First-principles data

crystal & symmetry & case & functional & remark & result \\
\hline
monoclinic HfAs$_2$O$_7$ & P2$_1$/c, monoclinic & cobalt incorporated on the hafnium sublattice & HSE06 & further charges may be stable & trap level E$_t$ − E$_v$ (+1/0) 0.22 eV; trap depth E$_c$ − E$_t$ (+1/0) 6.02 eV; trap level E$_t$ − E$_v$ (0/-1) 1.62 eV; trap depth E$_c$ − E$_t$ (0/-1) 4.63 eV; trap level E$_t$ − E$_v$ (-1/-2) 3.09 eV; trap depth E$_c$ − E$_t$ (-1/-2) 3.15 eV \\
RbSbS2 & P-1 & Sn on Sb's site, site 2i at 0.28 0.99 0.59 & r2SCAN+rVV10 with HSE06 band edges & - & trap level E$_t$ − E$_v$ (0/-1) 1.25 eV; trap depth E$_c$ − E$_t$ (0/-1) 1.44 eV \\
tetragonal CaWO$_4$ & I4$_1$/a, tetragonal & hydrogen in an interstitial position & HSE06 & - & trap level E$_t$ − E$_v$ (+1/0) 4.15 eV; trap depth E$_c$ − E$_t$ (+1/0) 1.54 eV; trap level E$_t$ − E$_v$ (0/-1) 4.41 eV; trap depth E$_c$ − E$_t$ (0/-1) 1.28 eV \\
double perovskite Ba$_2$ScSbO$_6$ & - & scandium-on-antimony antisite defect & HSE06 & - & trap level E$_t$ − E$_v$ (-1/-2) 0.84 eV; trap depth E$_c$ − E$_t$ (-1/-2) 4.50 eV \\